With r2SCAN, we obtain for VSiO₄ [Cmcm, no. 63] a compression modulus of 123 GPa.

Calculations on Y₄GeSi₃O₁₄ [Pm, no. 6] with r2SCAN yield a compression modulus of 112 GPa.

Calculations on Zr2Nb12N [P4mm] with r2SCAN yield a compression modulus of 173 GPa.

With r2SCAN+U, we obtain for Cu₃Mg₂TaO₆ [C2/m, no. 12] a compression modulus of 132 GPa.

With r2SCAN, we obtain for SiC3 [P63mc] a compression modulus of 161 GPa.

With r2SCAN, we obtain for SiP2 [Pnnm] a compression modulus of 117 GPa. In experiments on SiP2 (phase not stated), the bulk modulus is 128.4 GPa (298 K).

Calculations on CoAl(BO₃)₂ [R-3, no. 148] with r2SCAN+U+rVV10 yield a compression modulus of 238 GPa.

With r2SCAN, we obtain for Ag₂MgF₈ [P4/mcc, no. 124] a compression modulus of 41 GPa.

Calculations on Ba₂Sn₃O₈ [R-3m, no. 166] with r2SCAN yield a compression modulus of 106 GPa.

Calculations on CsCl-type LuCu with r2SCAN+rVV10 yield a compression modulus of 90 GPa.

With r2SCAN+rVV10, we obtain for Cs₄ZnBeSn₂Te₈ [Cc, no. 9] a compression modulus of 20 GPa.

With r2SCAN+rVV10, we obtain for SrSnSe₂ [R-3m, no. 166] a compression modulus of 51 GPa.